Computed values

hexagonal CeHCl₂ (No. 194) by r2SCAN+rVV10 => DOS effective mass md* of the conduction band 15 m₀, effective density of states in the conduction band at 300 K 1.4e+21 per cm³, energy separation to the next conduction band of the same spin 0.00 eV, effective mass (holes) 43 m₀, DOS effective mass m*_DOS (holes) 20 m₀, valence-band effective DOS at 300 K 2.3e+21 per cm³
tetragonal Sc₄ZrCo (No. 123) by DFT-r2SCAN => scandium 3d occupation number per atom 1.8, occupied Sc 3d band centre relative to EF -1.22 eV, zirconium 4d occupation number per atom 3.3, occupied Zr 4d band centre relative to EF -1.11 eV, cobalt 3d occupation number per atom 7.9, occupied Co 3d band centre relative to EF -2.10 eV
tetragonal Sc₄CBi₂ (No. 139) by DFT-r2SCAN => absorption cross section per unit volume of a small sphere in water from 400 to 700 nm 11 μm²/μm³, absorption cross section per unit volume of a small sphere in water from 700 to 1350 nm 9.6 μm²/μm³
rhombohedral Ba₃YAl₈ (No. 160) by DFT-r2SCAN => reflectance (λ = 450 nm) 56 %, reflectance (λ = 550 nm) 58 %, reflectance (λ = 633 nm) 60 %, reflectance (λ = 650 nm) 61 %
monoclinic Sr₃Au₈Al₃ (No. 12) by DFT-r2SCAN => absorption cross section per unit volume of a small sphere in water from 400 to 700 nm 25 μm²/μm³, absorption cross section per unit volume of a small sphere in water from 700 to 1350 nm 4.7 μm²/μm³
orthorhombic Fe₆Ni₅Rh (No. 65) by DFT-r2SCAN => ΔHf -0.10 eV/atom
CuInZrTe2S (Cmcm) by DFT-r2SCAN => modulus of hydrostatic compression 35.0 GPa
trigonal CaSnVF₆ (No. 163) by r2SCAN+U => fluorine 2p occupation number per atom 5.7, occupied F 2p band center relative to the valence band maximum -6.14 eV